Simulation summary

The band of the C-H stretch of CH2 bonded to C and N (mixed with the symmetric C-H stretch of CH3 bonded to N; antisymmetric C-H stretch of CH2 bonded to C and N; the lower in wavenumber of 2 such; one mode per cell) at the reacting site after the step Ge-H* + Hf(NEtMe)4 → Ge-Hf(NEtMe)3* + HNEtMe on H-passivated Ge(100)-2×1 surface made up of H–Ge–Ge–H dimers (1.3 nm² per periodic cell) was studied in PBEsol (remark: the product may have lower forms), where its harm. freq. equals 2878 cm^-1.
the substitution of C₂H₃N₄⁻ for H₂O in aqueous [Ru(H₂O)₆]³⁺ to form [Ru(C₂H₄N₄)(OH)(H₂O)₄]²⁺ (ligand, in any protonation state: 3-amino-1,2,4-triazole) was studied in ωB97M-V/C-PCM//B3LYP-D4 with no outer waters (remark: the same calculation in ωB97M-V/SMD missed its lab check), where its log K for binding at 25 °C equals 43.5.
Within RPBE//r²SCAN+rVV10, the reaction AsH3(g) + Cl* → AsH2* + HCl(g) (exchange with a surface group; the two bonds swap partners) at a surface Si atom on Cl/Si(001)-(2×1) surface (A_cell = 2.36 nm²) (remark: not checked against measurements) is found to have an energy barrier relative to the adsorbed reactants of 1.87 eV, a saddle-point energy relative to the reactant asymptote of 1.96 eV and an activation barrier for the reverse reaction, starting from the adsorbed products of 0.54 eV.
Within RPA on r²SCAN's orbitals, aluminum interstitial in amorphous HfO₂ (q = +1, cell-to-cell mean) (remark: not checked against measurements; a learned potential made the glass; charge or spin leaves the guest in some cells; may be too low, as a lower state was found; a lower path may be missing; from 1 of 4 cells) is found to have a change from r2SCAN in the barrier to migrate 10 Å from the lowest site of 0.13 eV.
Within ωB97M-V/C-PCM//B3LYP-D4, the aqueous cleavage of the Si-B bond of SiH2(OH)-BH3⁻ (a cluster model of boron-doped silicon) by water (extra explicit H2O: 3, medium: pure water, mechanism: direct with no adduct) (remark: this method missed its lab check) is found to have a Gibbs energy of activation at 25 °C taken as the largest increase from the reactants or any preceding minimum of 143.8 kJ/mol and a log10 of the Eyring rate constant per bond (s⁻¹) in pure water at 25 °C of -12.4.
Within HSE06, polar orthorhombic (Pca21) Hf0.25Zr0.75O2 with Gd on 12.5% of the cation sites and compensating vacancies on 3.12% of the O sites (stress-free, one quasi-random Zr21Hf7Gd4O62 cell) (remark: not checked against measurements; the polar phase is strongly distorted; a more distorted form of the stress-free polar phase is lower) is found to have an a-axis lattice constant of 5.261 Å, a b-axis lattice constant of 5.126 Å and a c-axis lattice constant of 5.131 Å.
Al(Me-amd)I2 adsorbed on Al-terminated θ-CuAl2(001) (Me-amd: N,N'-dimethylacetamidinate) was studied in detailed balance with unit sticking on optB88-vdW//rev-vdW-DF2 (remark: the same calculation in rev-vdW-DF2 missed its lab check on binding energies), where its log10 k_des(200 °C) in s⁻¹ equals -0.6, its log10 k_des(300 °C) in s⁻¹ equals 3.3 and its log10 k_des(400 °C) in s⁻¹ equals 6.0.
one Li atom on free-standing pristine monolayer 1T-PtS2 was studied in r²SCAN+rVV10 (remark: this method missed its lab check), where its maximum binding energy over all sites, relative to the free atom (positive = bound) equals 2.23 eV, its transition-state energy for penetration relative to the free atom equals 0.44 eV, its lowest-energy-site energy with respect to bulk lithium equals -0.61 eV and its energy of the penetration transition state referenced to bulk Li equals 2.06 eV.
Ru in an interstitial position (Ruᵢ) in rutile (titanium dioxide) was studied in r²SCAN, where its distance between Ru and its nearest neighbor O in the +6 charge state equals 1.81 Å, its distance between Ru and its nearest neighbor O in the +5 charge state equals 1.88 Å, its distance between Ru and its nearest neighbor O in the +4 charge state equals 1.95 Å, its distance between Ru and its nearest neighbor O in the +3 charge state equals 2.00 Å, its distance between Ru and its nearest neighbor O in the +2 charge state equals 2.00 Å and its distance between Ru and its nearest neighbor O in the +1 charge state equals 2.00 Å.
Within r²SCAN, an O atom (bonded to 3 In; 2.82 Å from the defect) at an O vacancy holding one H (charge +1; as H on metal; the missing O was bonded to 3 In; nearest metals In at 2.3 Å, In at 2.7 Å, In at 2.8 Å, In at 2.8 Å and In at 3.6 Å) in a-In₂O₃ (remark: not checked against measurements; a learned potential made the glass; without the cell's charged background, about 0.2 eV higher per unit of positive charge; with the core hole its sign may differ) is found to have an O 1s binding energy shift in the initial-state approximation, relative to the O mean in the pristine film of -0.58 eV and an initial-state O 1s core-level binding energy shift relative to the same atom in the defect-free structure of 0.17 eV.
Anti-site disordering in iridium monosilicide (#62) (chemical long-range order 0.76 on a scale from 0 for random to 1 for ordered) was studied in r²SCAN on PBEsol geometries (remark: the lattice partly rebuilt itself on relaxing; a cell changed shape, which a film might not allow), where its approx. Si share of PDOS(E_F) equals 11 % and its approx. Ir share of PDOS(E_F) equals 89 %.
Within CCSD(T)//PBE0-D3(BJ), the gas-phase reaction TaCl5(SMe2) → TaCl5 + Me2S (remark: not checked against measurements) is found to have a bond strength as the dissociation enthalpy at T = 298 K of 91.0 kJ/mol.